Q: What does r2SCAN give for a (0001)-oriented surface of lonsdaleite-type tin (15.2 Å film with H-terminated surfaces)?
A: The E_vac − E_VBM is 4.5 eV.

Task: estimate the LDA result for a thin (11-20)-oriented layer of Al1 B1 N2 (~7 Å thick ({110} of the parent cubic lattice), outermost Al replaced by Sb).
Answer: E_vac − E_VBM 4.9 eV

Task: estimate the HSE06 result for the (100) surface of Ca4P2O (I4/mmm) (6.7 Å film) (remark: doubtful: the step to a band edge, which was taken from another method's bands, may not hold here).
Answer: E_vac − E_VBM 3.3 eV

Q: What does LDA give for a (110)-oriented surface of tetragonal ordered InP0.5As0.5 (I-42d) (thickness t = 6.3 Å)?
A: The E_vac − E_VBM is 5.1 eV.